When Ir incorporated on the Al sublattice (Ir_Al) in α-Al₂O₃ (charge -3, spin 1/2, about C1 symmetry, nucleus: Ir with 3 O at 1.98 to 2.25 Å, part of the defect and with the most spin) is calculated with HSE06 (remark: transition-metal guests' couplings missed their lab check; this charge is never the stable one; much of the isotropic part may be the PAW potential's error; the PAW potential made test molecules' isotropic parts too large; the orbital term is left out, and may be large; the isotropic part lacks core polarization; in a test radical the isotropic part was over 25% off the all-electron value), the ¹⁹³Ir isotropic hyperfine coupling constant A_iso is 269 MHz.

When Ir incorporated on the Ti sublattice (Ir_Ti) in rutile (TiO₂) (charge +1, spin 1, about D2h symmetry, nucleus: Ir with 6 O at 1.91 to 1.97 Å, part of the defect and with the most spin) is calculated with DD-PBE0 on HSE06 geometries (remark: transition-metal guests' couplings missed their lab check; much of the isotropic part may be the PAW potential's error; the PAW potential made test molecules' isotropic parts too large; the orbital term is left out, and may be large; the isotropic part lacks core polarization), the ¹⁹³Ir isotropic hyperfine coupling constant A_iso is -70.7 MHz.